{"compound": "(101) tetragonal NiRuGa₂ surface", "space_group": "No. 123", "system": "NM calculation", "method": "r²SCAN", "surface energy γ [J/m²]": 1.7}
{"compound": "orthorhombic BiTa₃O₉", "space_group": "No. 62", "method": "r²SCAN", "area-weighted mean surface energy from the Wulff construction [J/m²]": 1.02, "largest {hkl} Wulff area fraction [%]": 34, "degree of flatness of the equilibrium particle shape": 1.08, "particle elongation (Gibbs–Wulff construction)": 1.21, "nanoparticle formation energy (size 5 nm) [eV/atom]": -2.673}
{"compound": "trigonal YGa₈V₇O₂₄", "space_group": "No. 164", "method": "r²SCAN+U", "theoretical band gap [eV]": 1.0}
{"compound": "rhombohedral Ba₃W₂O₉", "space_group": "No. 167", "method": "derived from HSE06, and from the study of self-trapping (r²SCAN, with the carrier's self-interaction removed), with any spin-orbit correction", "theoretical separation of the self-trapped hole level from the CBM (any SOC correction included in the gap) [eV]": 2.76}
{"compound": "tetragonal AgZnGaSe₃", "space_group": "No. 122", "method": "DD-RSH-CAM with spin-orbit coupling", "theoretical band gap [eV]": 2.0}
{"compound": "tetragonal Ga₄GeSb₂Se", "space_group": "No. 121", "method": "r²SCAN", "magnetic moment [μB/atom]": 0.0}
{"compound": "tetragonal Sc₁₀C₃Sb₄", "space_group": "No. 139", "method": "r²SCAN", "magnetic moment [μB/atom]": 0.0}
{"compound": "triclinic LiSr₃Zr₄(AsO₄)₈", "space_group": "No. 1", "method": "r²SCANh", "remark": "the magnetic order is undecided", "magnetic moment [μB/atom]": 0.0}
{"compound": "Ca3PtSb2", "space_group": "Pnma", "method": "r²SCAN+rVV10", "shear modulus [GPa]": 29, "modulus of elasticity [GPa]": 73}
{"compound": "cubic Cu₄HfTe₄", "space_group": "No. 215", "method": "r²SCAN+rVV10", "shear modulus [GPa]": 26, "modulus of elasticity [GPa]": 70}
{"compound": "cubic Pb₂Y₂O₇", "space_group": "No. 227", "method": "r²SCAN+rVV10", "volume per atom [Å^3/atom]": 14}
{"compound": "(321) tetragonal Zr₄TaAl₃ surface", "space_group": "No. 140", "method": "PBEsol", "WF [eV]": 4.0}